DFT-r2SCAN run on amorphous InGaZnO₄, O atom (bonded to 1 In and 2 Ga; 3.59 Å from the defect) at interstitial H (charge -1; as a hydroxyl; nearest metals In at 2.4 Å, Zn at 2.5 Å, Ga at 2.6 Å, Zn at 2.9 Å and In at 3.0 Å) (remark: not checked against measurements; a learned potential made the glass; the structure isn't a minimum in HSE06; it may ionize in a larger cell; metals trap two of the electrons, and in HSE06 such forms are almost never as stable as charge +1; without the cell's charged background, about 0.2 eV higher per unit of positive charge; with the core hole its sign may differ) finished: initial-state O 1s core-level binding energy shift relative to the O average in the defect-free film = 0.23 eV, change in the atom's initial-state O 1s binding energy on introducing the defect = 0.13 eV